Simulation summary

## Si(100)(2×1) with 0.5 ML OH and 0.5 ML H paired on each dimer, with OH confined to one side of the row, surface O atom (bonded to Si, and to Hf of the adsorbate; level with the adsorbate-free surface's top heavy atom; one of 2 alike) beside the adsorbed product of the step O-H* + O-Hf(NEtMe)3* → (O)2Hf(NEtMe)2* + HNEtMe (earlier: Hf(NEtMe)4 binds at O-H and loses NEtMe as HNEtMe), 0.85 nm⁻² coverage
r²SCAN ΔSCF on r²SCAN+rVV10 geometries results
remark: its lab check passed, but had no case like this; the product may have lower forms
O 1s binding energy (referenced to the vacuum level of the adsorbate-free surface, calibrated to one measured line): 535.10 eV